Formula, Symmetry, Method, ER of the wire-grid polarizer (WGP) at 365 nm [dB], Wire-grid transmittance T at λ = 365 nm [%]
Bi2GeS4, "Pnma, No. 62", "Meep, on r2SCAN with the gap of HSE06", 38.6, 58
Ca3Al2Sb4, "C2/c, No. 15", "Meep, on r2SCAN with the gap of HSE06", 48.2, 60